Calculated properties

According to HISS, missing O atom near the interface of a HfSiO4 film on Si(001) (0.4 Å into the amorphous HfSiO4 from interface 1, the upper (001) face of Si against HfSiO4, total charge +1, reaction: H in the O vacancy → the vacancy + H on a nearby anion) (remark: one path at one site in one model; not checked against measurements) has an ETS − EIS of 2.08 eV.